First-principles data

[harmonic transition-state theory on rev-vdW-DF2] bond-breaking step MoOCl4* → MoOCl3* + Cl* on oxygen-precovered molybdenum (110), 5.3 O nm⁻², A = 1.12 nm² (remark: this method missed its lab check on clean surfaces' barriers; the layer rearranges into a higher form than its reference, and a lower one may exist; an adsorbed state may be short-lived; it may split as it lands): 200 °C forward rate constant, log10(k/s⁻¹) = 12.2, 300 °C forward rate constant, log10(k/s⁻¹) = 12.2, 400 °C forward rate constant, log10(k/s⁻¹) = 12.2
[harmonic transition-state theory on optB88-vdW//rev-vdW-DF2] the reaction Ru(cymene)(tmm)* → Ru(cyclo[C(CH(CH3)2)CHCHC(CH2)CHCH])(tmm)* + H* on Ru(0001) precovered with 10.1 H per nm², 1.59 nm² cell, cymene: p-cymene, tmm: trimethylenemethane (remark: the same calculation in rev-vdW-DF2 missed its lab check on clean surfaces' barriers; the search may have missed a lower arrangement of the layer; may be too fast, as any rise to the separated fragments isn't counted): 200 °C forward rate constant, log10(k/s⁻¹) = 11.2, 300 °C forward rate constant, log10(k/s⁻¹) = 11.5, 400 °C forward rate constant, log10(k/s⁻¹) = 11.7